triclinic Ge3MoO9 in P1, no. 1 by r2SCAN -> density 5.12 g/cm3, cohesive energy of the solid 5.06 eV/atom
tetragonal ScTi6Mn8AlH2 in P4/mmm, no. 123 by r2SCAN -> density 5.39 g/cm3, cohesive energy of the solid 3.87 eV/atom, electronic density of states at the Fermi level N(EF) 0.81 per eV per atom
triclinic PmP2O6Br in P-1, no. 2 by r2SCAN+rVV10 -> density 3.49 g/cm3, ΔE vs. competing phases 45 meV atom⁻¹
NaCl-type tin antimonide by r2SCAN+rVV10 -> density 7.02 g/cm3, ΔE vs. competing phases 6 meV atom⁻¹, cohesive energy of the solid 3.14 eV/atom, electronic density of states at the Fermi level N(EF) 0.37 per eV per atom [expt.: density = 6.94 g/cm³ (B1)]